Calculated properties

p(2×2) asymmetric-dimer phase of clean Si₀.₅Ge₀.₅(100), Al atom (in C4H10Al; bonded to 2 C, and to Ge of the surface) of reacted AlEt3 (split into C4H10Al (on Ge) and C2H5 (on Si)), adsorption density 0.82 nm⁻²
functional: HSE06 ΔSCF on r²SCAN+rVV10 geometries
remark: its lab check passed, but had no case like this; one random arrangement of the alloy; its calibration, in a metal, may not carry over; other products may be lower
Al 2p3/2 core ionization energy (relative to the vacuum level of the surface with no adsorbate, calibrated using one experimental peak): 77.97 eV

amorphous Al₂O₃ with 7.2 OH groups/nm², surface Al atom (bonded to 5 O, and to N of the adsorbate; 1.8 Å below the adsorbate-free surface's top heavy atom) beside intact adsorbed SiH2(NMe2)2, adsorption density 0.90 nm⁻²
functional: HSE06 ΔSCF on r²SCAN+rVV10 geometries
remark: its lab check passed, but had no case like this; one small patch, and a learned potential made the glass; the surface is metastable, as it has a lower form; its calibration, in a metal, may not carry over
Al 2p3/2 core ionization energy (relative to the vacuum level of the surface with no adsorbate, calibrated using one experimental peak): 79.76 eV

bare AlN(10-10), surface Al atom (bonded to H and 3 N; 0.1 Å above the adsorbate-free surface's top heavy atom) beside reacted SiH4 (split into SiH3 (on N) and H (on Al)), coverage 1.08 per nm²
functional: HSE06 ΔSCF on r²SCAN+rVV10 geometries
remark: its lab check passed, but had no case like this; its calibration, in a metal, may not carry over; other products may be lower
Al 2p3/2 core ionization energy (relative to the vacuum level of the surface with no adsorbate, calibrated using one experimental peak): 77.92 eV

clean Al(111), surface Al atom (bonded to 6 Al, and to 2 O of the adsorbate; 0.2 Å above the adsorbate-free surface's top heavy atom) beside reacted O3 (split into 3 × O (on Al)), adsorption density 0.91 nm⁻²
functional: r²SCAN ΔSCF on r²SCAN+rVV10 geometries
remark: its lab check passed, but had no case like this; other products may be lower
EB(Al 2p3/2) (EF = 0, calibrated to one experimental line): 73.58 eV
ΔBE(Al 2p3/2) vs. the substrate peak: 0.93 eV
Al 2p3/2 initial-state shift vs. the substrate line: 0.52 eV
final-state component of the Al 2p3/2 CLS (referenced to the substrate line): 0.41 eV

OH-terminated α-cristobalite SiO₂(101) bearing 4.9 single Si–OH groups per square nanometer, Al atom (in AlCl; bonded to Cl, and to 2 O and Si of the surface) of reacted AlCl (turned into AlClHO (with OH from the slab, on O and Si)), adsorption density 0.61 nm⁻²
functional: HSE06 ΔSCF on r²SCAN+rVV10 geometries
remark: its lab check passed, but had no case like this; its calibration, in a metal, may not carry over; other products may be lower
Al 2p3/2 core ionization energy (relative to the vacuum level of the surface with no adsorbate, calibrated using one experimental peak): 80.17 eV

bare NiAl(110) surface, surface Al atom (bonded to 6 Ni and 3 Al, and to Cl of the adsorbate; 0.2 Å above the adsorbate-free surface's top heavy atom; one of 4 alike) beside reacted SnCl4 (split into Cl3Sn (on Al and Ni) and Cl (on Al and Ni)), adsorption density 1.08 nm⁻²
functional: RPBE ΔSCF on r²SCAN+rVV10 geometries
remark: its lab check passed, but had no case like this; its calibration, in a metal, may not carry over; other products may be lower
EB(Al 2p3/2) (EF = 0, calibrated to one experimental line): 72.84 eV

bare RuAl(110) surface, surface Al atom (bonded to 6 Ru and 2 Al, and to O of the adsorbate; level with the adsorbate-free surface's top heavy atom; one of 2 alike) beside reacted RuO4 (split into O2Ru (on Al and Ru) and 2 × O (on Al and Ru)), adsorption density 1.00 nm⁻²
functional: PBEsol ΔSCF on r²SCAN+rVV10 geometries
remark: its lab check passed, but had no case like this; its calibration, in a metal, may not carry over; other products may be lower
EB(Al 2p3/2) (EF = 0, calibrated to one experimental line): 72.03 eV

clean Ir(111), Al atom (in AlCl2; bonded to 2 Cl, and to 3 Ir of the surface) of the adsorbed product of the step AlCl3 → AlCl2* + Cl*, adsorption density 0.98 nm⁻²
functional: PBEsol ΔSCF on r²SCAN+rVV10 geometries
remark: its lab check passed, but had no case like this; its calibration, in a metal, may not carry over; the product may have lower forms
EB(Al 2p3/2) (EF = 0, calibrated to one experimental line): 73.02 eV

gaseous aluminium tribromide (AlBr3), Al atom (bonded to 3 Br), molecule in vacuo
functional: RPBE ΔSCF on r²SCAN+rVV10 geometries
remark: its lab check passed, but lacked some of these elements; its calibration, in a metal, may not carry over
Al 2p3/2 binding energy (referenced to the vacuum level, calibrated to one measured line): 81.97 eV

clean Rh(111), Al atom (bonded to C and Cl, and to 3 Rh of the surface) of intact adsorbed AlMe2Cl, adsorption density 1.01 nm⁻²
functional: PBEsol ΔSCF on r²SCAN+rVV10 geometries
remark: its lab check passed, but had no case like this; partly dissociated, with a bond stretched by over 18%; its calibration, in a metal, may not carry over; at best metastable, as a reacted form is lower
EB(Al 2p3/2) (EF = 0, calibrated to one experimental line): 72.75 eV

2×1-reconstructed Si(100) slab with both atoms of every dimer singly Cl-terminated, Al atom (in C4H10AlO; bonded to O and C, and to Cl of the surface) of reacted AlMe2(OiPr) (split into C4H10AlClO (with Cl from the slab, with no bond to the surface) and CH3 (on Si)), adsorption density 0.85 nm⁻²
functional: PBEsol ΔSCF on r²SCAN+rVV10 geometries
remark: its lab check passed, but had no case like this; its calibration, in a metal, may not carry over; other products may be lower
Al 2p3/2 core ionization energy (relative to the vacuum level of the surface with no adsorbate, calibrated using one experimental peak): 79.40 eV

bare Mo(110), Al atom (in CH3Al; bonded to C, and to 4 Mo of the surface) of reacted AlHMe2 (split into CH3Al (on Mo), H (on Mo) and CH3 (on Mo)), coverage 0.89 per nm²
functional: r²SCAN ΔSCF on r²SCAN+rVV10 geometries
remark: its lab check passed, but had no case like this; its calibration, in a metal, may not carry over; other products may be lower
EB(Al 2p3/2) (EF = 0, calibrated to one experimental line): 71.85 eV

clean Co(0001), Al atom (in CH3Al; bonded to C, and to 3 Co of the surface) of reacted AlMe3 (split into CH3Al (on Co) and 2 × CH3 (on Co)), adsorption density 1.19 nm⁻²
functional: PBEsol ΔSCF on r²SCAN+rVV10 geometries
remark: its lab check passed, but had no case like this; its calibration, in a metal, may not carry over; other products may be lower
EB(Al 2p3/2) (EF = 0, calibrated to one experimental line): 72.53 eV